With HSE06, we obtain for Si on the As site (SiAs) in ZB gallium arsenide (q = -1) a distance between Si and its 4 nearest Ga neighbours of 2.38 Å and a force constant k of the Si–Ga stretch (4 nearest Ga atoms) of 8.0 eV/Å². With ωB97M-V/C-PCM//B3LYP-D4, we obtain for the aqueous cleavage of the Si-O bond of SiF2-O in the ring SiF2O(SiH2O)4 (a cluster model of SiO2) by HF with H3O⁺ (associative reaction path, 1 M etchant as a preformed complex, 3 added explicit waters) (remark: this method missed its lab check; the change with temperature is unreliable) a log10 k (Eyring, per bond, k in s⁻¹, 80 °C, 1 M preassociated etchant) of 1.3. With LAK on r²SCAN geometries, we obtain for monoclinic β-Ga₂O₃ (C2/m) with 2.5% of the Ga atoms replaced by Si (9.5×10²⁰ cm⁻³) (ordered array of neutral impurities, 4 nearest-neighbor O, pure host's r2SCAN lattice, spin-orbit coupling neglected) (remark: not checked against measurements) a free-electron density normalized to the dopant density (n/N_dop) of 1. Calculations on the bond scission of adsorbed Mo(CO)₂ that gives Mo(CO)* and CO* on the Si-terminated (110) surface of Mo₃Si with RPBE//rev-vdW-DF2 (remark: this method puts whole depositions too far uphill) yield a reaction energy with each species adsorbed separately of 0.12 eV. With r2SCAN, we obtain for an O atom (bonded to 3 In; 3.20 Å from the defect) at an O vacancy (charge +2; the missing O was bonded to 2 In and 1 Ga; nearest metals In at 2.3 Å, Ga at 2.9 Å, In at 3.0 Å, Ga at 3.7 Å and Ga at 3.8 Å) in amorphous InGaZnO₄ (remark: not checked against measurements; a learned potential made the glass; without the cell's charged background, about 0.2 eV higher per unit of positive charge; with the core hole its sign may differ) a ΔE_B(O 1s, initial state) with respect to the pristine-film O average of -0.48 eV and an initial-state O 1s core-level binding energy shift relative to the same atom in the defect-free structure of 0.05 eV. With HSE06 on r²SCAN+rVV10 geometries, we obtain for the AbA BcB CbC BcB polytype of 4-layer WSe₂ (stacking sequence read from the bottom up, capital letters denote anions) (remark: not checked against measurements) an atom-averaged electrostatic potential of layer 2 minus that of layer 1 (counting from the bottom) of -37.1 mV, an atom-averaged electrostatic potential of layer 3 minus that of layer 2 (counting from the bottom) of -0.6 mV and an atom-averaged electrostatic potential of layer 4 minus that of layer 3 (counting from the bottom) of -7.6 mV. With HSE06, we obtain for polar orthorhombic HfO₂ whose cation sites are 6.25% Al and 3.12% Ti, with 1.56% of the O sites vacant to compensate (fully relaxed, single Hf₂₉Al₂TiO₆₃ SQS) (remark: not checked against measurements; uncertain, as one strain is very soft) a VRH bulk modulus of 183 GPa and a Hill-averaged shear modulus of 84 GPa. With r²SCAN-D4/SMD//B3LYP-D4, we obtain for the aqueous-phase reaction of F⁻ with SiH(SiH₃)(OH)-SiH₃ (Si cluster model) that breaks the Si-Si bond (plus 3 explicit H2O, etchant conc. 1 M, proceeding associatively) (remark: this method missed its lab check; the change with temperature is unreliable; rough, as its top isn't a saddle) a lg(k/s⁻¹) per bond from Eyring theory at 80 °C and c(etchant) = 1 mol/L of 2.9. With r²SCAN+rVV10, we obtain for a C atom (bonded to H and 2 C, and to W of the surface) of intact adsorbed Ru(EtCp)2 on clean W(110) (surface concentration Γ = 0.88 nm⁻²) (remark: partly dissociated, with a bond stretched by over 18%) a C-H bond distance of 1.09 Å, a smallest bond length d(C–C) of 1.40 Å, a maximum C–C bond length of 1.49 Å, a length of the C-W bond to the substrate of 2.26 Å and a z − z(top heavy atom of the adsorbate-free surface) of 2.3 Å. Calculations on Hf on Ti's site at the I2 stacking fault on (0001) in titanium (Ti) in P6₃/mmc with r2SCAN yield a distance between hafnium and its closest atom, for Hf on the site nearest the fault plane of 2.932 Å, a nearest-neighbor distance of Hf far from the fault of 2.922 Å and a relaxation volume at a bulk-like site far from the fault plane of 5.1 Å³. Calculations on electron-attachment-induced dissociation of gaseous Zr(SiCl₃)Cl₃ into Cl and isomerized Zr(SiCl₃)Cl₂⁻ with PBE0-D3(BJ)//ωB97X-D3(BJ) (remark: not checked against measurements) yield a thermochemical threshold E_th(0 K) of 0.98 eV. Calculations on Ti(N(CH₃)₂)2Cl₂ + AlH₂ → Ti(N(CH₃)₂)2Cl + AlH₂Cl (all species adsorbed on Al₃Ti(110), Al termination) with r²SCAN+rVV10//rev-vdW-DF2 (remark: this method puts whole depositions too far uphill) yield a reaction energy with each species adsorbed separately of -0.21 eV. Calculations on a single Au adatom on Au(100) with transition-state theory on RPBE with r²SCAN+rVV10's prefactor (remark: the same calculation in r2SCAN+rVV10 missed its lab check on barriers; the prefactor is assumed, and may be tenfold off) yield an adatom-surface atom exchange rate per path at 25 °C of 6.8e+08 s⁻¹, an adatom-surface atom exchange rate per path at 100 °C of 3.5e+09 s⁻¹, an adatom-surface atom exchange rate per path at 250 °C of 2.2e+10 s⁻¹ and an adatom-surface atom exchange rate per path at 400 °C of 6.3e+10 s⁻¹. With RPBE ΔSCF on r²SCAN+rVV10 geometries, we obtain for a surface Ti atom (bonded to 5 N, and to Cl of the adsorbate; 0.1 Å below the adsorbate-free surface's top heavy atom; one of 3 alike) beside intact adsorbed BCl3 on clean TiN(100) (surface concentration Γ = 0.86 nm⁻²) (remark: its lab check passed, but had no case like this; its calibration, in a metal, may not carry over) a Ti 2p3/2 core-level binding energy relative to E_F (calibrated against one experimental peak) of 454.79 eV. With r²SCAN+rVV10, we obtain for atomic Cl adsorbed on β-Si3N4(0001) with 6.0 F and 6.0 NH per nm² (coverage 0.67 per nm²) (remark: the gap nearly closes, so it's sensitive to the cell and method) a length of the shortest N-H···Cl H-bond, measured from the surface H atom to the acceptor of 2.32 Å. Calculations on gaseous SiI(OH)3 with ωB97X-D3(BJ) yield a total dipole moment of 0.64 D.